Calculated properties

compound, space group, theory, result
monoclinic MnPd3Ag, P21/m, DFT (r2SCAN), mean Bader charge on manganese atoms 0.95 e; mean Bader charge on palladium atoms -0.32 e; mean Bader charge on silver atoms 0.02 e
orthorhombic Ba2HgThS5, Cmc21, r²SCAN+rVV10, mean Bader charge on barium atoms 1.49 e; mean Bader charge on mercury atoms 0.48 e; mean Bader charge on thorium atoms 2.35 e; mean Bader charge on sulfur atoms -1.16 e
LiTa3B8, P6/mmm, DFT (r2SCAN), mean Bader charge on lithium atoms 0.88 e; mean Bader charge on tantalum atoms 1.56 e; mean Bader charge on boron atoms -0.70 e
orthorhombic LaIr2Al5, Immm, DFT (r2SCAN), mean Bader charge on lanthanum atoms 1.56 e; mean Bader charge on iridium atoms -4.59 e; mean Bader charge on aluminum atoms 1.52 e
monoclinic Y6Sn2TeSe3, C2/m, r²SCAN+rVV10, mean Bader charge on yttrium atoms 1.69 e; mean Bader charge on tin atoms -1.98 e; mean Bader charge on tellurium atoms -1.48 e; mean Bader charge on selenium atoms -1.58 e
monoclinic Ta2V4Co3C3, C2/c, DFT (r2SCAN), mean Bader charge on tantalum atoms 1.39 e; mean Bader charge on vanadium atoms 1.21 e; mean Bader charge on cobalt atoms -0.74 e; mean Bader charge on carbon atoms -1.80 e
trigonal TlSbO3, P-31c, r²SCAN+rVV10, mean Bader charge on thallium atoms 0.77 e; mean Bader charge on antimony atoms 3.03 e; mean Bader charge on oxygen atoms -1.27 e
tetragonal Sr4Pd4Al, P42/n, DFT (r2SCAN), mean Bader charge on strontium atoms 1.29 e; mean Bader charge on palladium atoms -1.67 e; mean Bader charge on aluminum atoms 1.49 e